Within ωB97X-D3(BJ), gaseous SeF2⁺ (doublet, cation of: selenium difluoride) is found to have a Se–F distance (center to ligand) of 1.657 Å and a F–Se–F angle of 98 deg. Within HSE06 on r²SCAN geometries, a Ga atom (neighbours O at 1.82, 1.84, 1.88 and 1.88 Å; nearest metal Ga at 2.83 Å; 4.14 Å from the defect) at an O vacancy (charge +1; the missing O was bonded to 1 Ga and 2 Zn; nearest metals Ga at 1.8 Å, Zn at 2.1 Å, Zn at 2.3 Å, Zn at 3.2 Å and Ga at 3.4 Å) in gallium zinc oxide (amorphous, 1 Ga per 2 Zn) (remark: a learned potential made the glass; it may ionize in a larger cell; this form is never the stable one in HSE06) is found to have a local s spin magnetization inside the PAW sphere of 0.005 electrons, a l = 1 projected spin population in the atom's PAW augmentation sphere of 0.003 electrons and an on-site d spin population (PAW sphere) of 0.001 electrons. An interstitial gold atom (Au_i) in alpha-quartz SiO2 (P3221, no. 154) (charge 0, spin 1/2, about C1 symmetry, nucleus: Au with 4 O at 2.33 to 2.65 Å and 1 Si at 2.42 Å, part of the defect and with the most spin) was studied in DFT-HSE06 (remark: transition-metal guests' couplings missed their lab check; this charge is never the stable one), where its smallest-magnitude principal value of the ¹⁹⁷Au hyperfine tensor equals 2309 MHz, its middle-magnitude ¹⁹⁷Au hyperfine A-tensor eigenvalue equals 2312 MHz, its ¹⁹⁷Au principal hyperfine coupling constant of largest magnitude equals 2317 MHz and its core-polarization part of the isotropic ¹⁹⁷Au hyperfine coupling equals 15.4 MHz. H2 adsorbed on a full inhibitor layer of hexafluoroacetylacetone (enol) (bound by Hhfac → C5HO2F6* + ½ H2; 2.0 per nm²) on pristine W(110) (1.48 nm² cell) was studied in r²SCAN+rVV10 (remark: the adsorbed molecule has a nearly broken bond), where its Δμ per cell on adsorption (positive for positive end outward) equals 0.03 e Å, its ΔΦ_ads equals -0.03 eV, its zero-point energy correction to the adsorption energy equals 0.10 eV and its adsorption entropy ΔS_ads at 250 °C and 1 bar, harmonic approximation equals -118 J/(mol K). A Zn atom (neighbours O at 1.93, 1.94, 2.00 and 2.04 Å; nearest metal Zn at 2.99 Å; 4.14 Å from the defect) at an O vacancy holding two H (charge +1; as two H on metals; the missing O was bonded to 4 Zn; nearest metals Zn at 1.7 Å, Zn at 2.0 Å, Zn at 2.5 Å, Zn at 3.2 Å and Zn at 3.5 Å) in indium zinc oxide (amorphous, 1 In per 3 Zn) was studied in LAK on r²SCAN geometries (remark: a learned potential made the glass; the structure isn't a minimum in HSE06; the isotropic part lacks core polarization; this form is never the stable one in HSE06), where its ⁶⁷Zn Fermi contact coupling constant equals -12.1 MHz, its smallest-magnitude principal component of the zinc-67 hyperfine interaction equals -9.1 MHz, its intermediate-magnitude principal value of the ⁶⁷Zn hyperfine tensor equals -11.8 MHz and its ⁶⁷Zn hyperfine coupling Azz (largest-magnitude principal value) equals -15.5 MHz. A nitrogen–gallium divacancy (V_N–V_Ga) in GaN (charge +2, spin 1, about Cs symmetry) was studied in DFT-HSE06, where its integrated spin density summed over all Ga sites equals -0.03 electrons and its integrated spin density summed over all N sites equals 2.03 electrons. N on O's site in cubic Y2O3 (Ia-3) (charge -1) was studied in DFT-r2SCAN, where its mean QTAIM charge q(Y) of 3 atoms 2.2 Å from the centre of the defect equals 2.14 e, its Bader atomic charge at a single Y site (distance to defect centre: 2.3 Å) equals 2.15 e, its mean QTAIM charge q(O) of 4 atoms 3.0 Å from the centre of the defect equals -1.47 e, its Bader atomic charge at a single O site (distance to defect centre: 3.2 Å) equals -1.47 e, its mean QTAIM charge q(O) of 4 atoms 3.5 Å from the centre of the defect equals -1.47 e and its mean QTAIM charge q(O) of 2 atoms 3.7 Å from the centre of the defect equals -1.47 e. Within DFT-PBEsol, substitutional Ar on the Ir site at the 1/2⟨110⟩ edge dislocation in Ir (Fm-3m, no. 225) (Burgers vector 1/2⟨110⟩, line along ⟨112⟩, glide plane (111), one defect per 9.4 Å of line) is found to have a dNN(Ar) at the dislocation core of 2.61 Å, a Löwdin atomic charge of Ar at the dislocation core of 0.24 e, a separation between the most favourable binding site and the centre of the dislocation core of 2.0 Å and an excess Voronoi volume of its most stable site in the clean dislocation core of 6.9 %. The etch step (*Si)(*SiH)2SiCl + HCl(g) → (*Si)(*SiH)SiCl2 + *SiH2 (HCl breaking the Si-Si chain bond) on Si(110):H (1 H per top Si) (1.25 nm² cell) was studied in rev-vdW-DF2//r²SCAN+rVV10 (remark: not checked against measurements), where its initial-state adsorption energy Ead (negative for binding) equals -0.20 eV and its relative energy of the product (separated reactants = 0) equals 0.83 eV. Within DFT-r2SCAN, V/N co-substituted polar orthorhombic Hf0.5Zr0.5O2, V at 12.5% of the cation sublattice and N at 6.25% of the anion sublattice (stress-free, one quasi-random Hf14Zr14V4O60N4 cell) (remark: not checked against measurements) is found to have an a lattice parameter of 5.328 Å, a b-axis length of 5.018 Å and a lattice constant c of 5.072 Å. the gas-phase reaction GeMe2(NMe2)2 → GeMe2(NMe2) + NMe2 was studied in PBE0-D3(BJ) (remark: not checked against measurements), where its DH_298 (bond dissociation enthalpy) equals 289.9 kJ/mol and its reaction entropy ΔSr (298 K, 1 bar) equals 200 J/(mol K). the dissociative (e,2e) reaction of gas-phase SiOCl(OH) leading to neutral SiCl(OH) and the O⁺ ion was studied in PBE0-D3(BJ)//ωB97X-D3(BJ) (remark: not checked against measurements), where its thermochemical onset at 0 K equals 19.24 eV. Within LAK on r²SCAN geometries, an O atom (bonded to 1 Ga and 2 Zn at 1.83 to 2.02 Å) in a-InGaZnO4 obtained at a quenching rate of 3 K ps⁻¹ (defect-free, quenched sample 7) (remark: such values missed their lab check; a learned potential made the glass) is found to have a NQCC C_Q for ¹⁷O of 3.41 MHz. SiMe3Cl adsorbed on hydroxylated monoclinic ZrO2(-111), with 4.5 bridging OH per nm² (coverage 0.75 per nm², intact) was studied in RPA@PBEsol//r²SCAN+rVV10 (remark: not checked against measurements; at best metastable, as a reacted form is lower in r2SCAN+rVV10), where its energy of adsorption, negative when adsorption is favorable equals -0.51 eV. An ordered monolayer of the carboxylic acid C9H18O2 (R-COOH → RCOO* + H*, R = octyl, H* on a surface anion) on bare (-111) surface of the monoclinic polymorph of HfO2 (2.29 molecules per nm², 1 per cell) was studied in rev-vdW-DF2 (remark: not checked against measurements), where its per-molecule reaction energy ΔEr (from the uncoated surface and gaseous reactant, ΔEr < 0 favorable) equals -3.15 eV and its energy change per unit area on reaction of the gas with the uncoated surface (negative if energy is released) equals -7.2 eV/nm². Within DD-PBE0 on HSE06 geometries, As on Al's site in alpha-Al2O3 (R-3c) (charge -1, spin 1/2, about C3 symmetry, nucleus: Al with 6 O at 1.89 to 1.95 Å, 3.11 Å from the atom with the most spin) (remark: the isotropic part lacks core polarization) is found to have a ²⁷Al Fermi contact coupling A_iso of -2.03 MHz and a b(²⁷Al) = (A∥ − A_iso)/2 of 0.58 MHz. the reaction H2O* → OH* + H* on Si-terminated tetragonal MoSi2(112) precovered with 7.3 O per nm² (1.24 nm² cell) was studied in r²SCAN+rVV10//rev-vdW-DF2 (remark: the same calculation in rev-vdW-DF2 missed its lab check on clean surfaces' barriers; the layer has a lower arrangement that the search missed; the barrier may be too high, as the path starts above the reactants' lowest state; the surface itself rearranges; counts from the reactant's rearranged layer; the top may be too high, as its layer is in a higher form than the reactant's; may include a further rebuilding of the surface), where its ΔETS relative to the clean surface (gas-phase reference for both) equals 0.29 eV. A Ga atom (with a share of the trapped electrons; neighbours O at 1.86, 1.95 and 1.96 Å; H at 1.90 Å; nearest metal Ga at 2.48 Å; 1.52 Å from the defect) at an O vacancy holding one H (charge -1; as H on metal; the missing O was bonded to 3 Ga; nearest metals Ga at 1.5 Å, Ga at 1.7 Å, Ga at 2.1 Å, Ga at 3.2 Å and Ga at 3.4 Å) in gallium zinc oxide (amorphous, 5 Ga per 1 Zn) was studied in HSE06 on r²SCAN geometries (remark: such values missed their lab check; a learned potential made the glass; metals trap two of the electrons, and in HSE06 such forms are almost never as stable as charge +1; the sign means little, as η is near 1), where its ⁷¹Ga QCC (C_Q) equals 23.7 MHz and its electric field gradient asymmetry parameter equals 0.93. tetragonal (P42/nmc) ZrO2 with La on 6.25% of the cation sites and compensating vacancies on 1.56% of the O sites (clamped to the polar phase's (111) plane at +1% biaxial strain, in its own lowest orientation, one quasi-random Zr30La2O63 cell) was studied in r²SCAN+rVV10 (remark: not checked against measurements), where its shortest lattice parameter of the pseudocubic cell equals 5.138 Å, its pseudocubic lattice parameter bpc, with apc ≤ bpc ≤ cpc equals 5.138 Å and its longest pseudocubic lattice constant equals 5.249 Å. Titanium-site silver (Ag_Ti) in rutile TiO2 (P42/mnm, no. 136) (net spin 1 μB at charge -2 and 0 μB at charge -3) was studied in HISS + one-dimensional multiphonon theory with HSE06 coupling (remark: depends on the cell's size; such values missed their lab check badly, and real capture can be far faster), where its direct multiphonon electron capture cross-section at 300 K, charge state -2 equals 4.1e-17 cm². Interstitial N in BN (F-43m) (charge +1, spin 1, about D2d symmetry, nucleus: B with 4 N at 1.56 to 1.59 Å, 3.85 Å from the atom with the most spin, mean of 4 alike) was studied in r²SCAN on HSE06 geometries, where its ¹¹B quadrupolar coupling constant CQ equals 0.37 MHz and its Voronoi spin population of the atom equals 0.000 electrons. Within PBE0-D3(BJ), gaseous HfF3(OH) is found to have a μ of 2.64 D, an ε_HOMO of -10.31 eV, a calculated HOMO–LUMO gap of 9.50 eV, a ZPE of 47.4 kJ/mol, a standard-state entropy at 298 K of 359 J/(mol K) and a harmonic frequency of the strongest IR band of 648 cm⁻¹. An O atom (bonded to 1 In, 2 Ga and 1 Zn at 2.01 to 2.15 Å) in amorphous In-Ga-Zn-O (In:Ga:Zn = 3:1:2) (defect-free, quenched sample 3) was studied in r²SCAN with semicore states (remark: such values missed their lab check; a learned potential made the glass), where its NQCC C_Q for ¹⁷O equals -2.75 MHz. Lu-doped polar orthorhombic ZrO2 (Pca2₁) with Lu on 18.8% of cation sites and charge-compensating vacancies on 4.69% of O sites (stress-free, one quasi-random Zr26Lu6O61 cell, single domain, axis 1 the long one and 3 along the polarization as counted from fluorite) was studied in DFT-PBEsol (remark: not checked against measurements; the polar phase is strongly distorted), where its elastic stiffness constant C44 equals 61 GPa, its elastic stiffness constant C55 equals 60 GPa and its elastic stiffness constant C66 equals 70 GPa. N_O in amorphous In-Ga-Zn-O (In:Ga:Zn = 10:1:1) (at an O site originally bonded to Ga at 1.86 Å, In at 2.18 Å, In at 2.24 Å, In at 2.28 Å, Fermi level at the conduction band minimum, against ½N2 and ½O2) was studied in HISS (remark: a learned potential made the glass; not checked against measurements, and a related check on crystals missed; a single hole may be bound too weakly; one site in one model), where its energy required to form the defect in charge state 0 equals 5.09 eV. Within PBE0-D3(BJ)//ωB97X-D3(BJ), the metathesis reaction WOCl4 + SiH2I2 → WOCl3I + SiH2ClI in the gas phase (remark: not checked against measurements) is found to have an enthalpy of the singlet transition state relative to the separated reactants at 298 K of 67.3 kJ/mol. Within DFT-PBEsol, Nb at the Mo(110)/TaN(0001) coincidence interface with Ta-terminated WC-type TaN (one solute atom per 1.05 nm², matched at 15:14 surface cells, rotated by 0.4°, TaN strained by 1.4% and -0.7%) (remark: not checked against measurements; an idealized interface, with no sites tried inside the TaN) is found to have a solute binding energy at the most stable site relative to a substitutional site in bulk Mo, negative if bound of 0.04 eV. Within DD-PBE0, a-In2O3:F_i (at a site where it rests at charge -1 as a fluoride ion, with F bonded to In at 2.20 Å, In at 2.23 Å, In at 2.25 Å, Fermi level at the conduction band minimum, against ½F2) (remark: a learned potential made the glass; not checked against measurements; one site in one model) is found to have an energy required to form the defect in charge state -1 of -3.24 eV. Within r²SCAN-D4//PBE0-D3(BJ), the gas-phase reaction AlMe2Cl + HF → AlMe2F + HCl (remark: not checked against measurements; the saddle lies below the separated products; the reactants first form a complex; the barrier from the reactants' complex may be much higher) is found to have a single-step enthalpy of the transition state relative to separated reactants at 298 K of -53.9 kJ/mol. An interstitial rhodium atom (Rh_i) in CoSi2 (Fm-3m, no. 225) was studied in DFT-PBEsol (remark: not checked against measurements), where its formation energy relative to the most stable Rh site in the extreme Co-rich limit, where a native defect has zero formation energy equals 0.11 eV, its formation energy relative to the most stable Rh site in the extreme Si-rich limit, where a native defect has zero formation energy equals 0.97 eV and its relative formation energy of Rh (most stable site = 0) at chemical potentials midway between the two limits equals 0.54 eV. Within B2GP-PLYP-D3(BJ)//ωB97X-D3(BJ), gaseous MnBr(CO)5 (name: bromopentacarbonylmanganese) (remark: not checked against measurements; the double hybrid and the other functionals disagree; spin-contaminated) is found to have a VEA of -0.35 eV. gaseous ZrBr4 (name: zirconium tetrabromide) was studied in PBE0-D3(BJ)//ωB97X-D3(BJ), where its first vertical ionization energy equals 10.39 eV.